Computed values

Q: What does DFT-HSE06 give for a free-standing 2D crystal of SnBiSbTe$_{4}$ in R$\bar{3}$m (1 layer thick)?
A: The theoretical direct gap E$_{g}$,dir is 1.034 eV.

In the lab, bulk GaAs0.5Sb0.5 (alloy, F-43m) shows a band gap of 0.81 eV.
Q: What does DFT-PBE give for the (11$\bar{2}$0) CuPt-type Ga$_{2}$AsSb surface (thickness t = 8.5 Å)?
A: The theoretical direct gap E$_{g}$,dir is 0.861 eV.

Task: estimate the DFT-PBE result for V3MoCo4Si4 in P-43m.
Answer: formation enthalpy -0.48 eV/atom

Task: estimate the PET-OMAD-S (machine-learned potential) result for InGaAsSb in Pmm2.
Answer: mean atomic volume 28.3 Å³/atom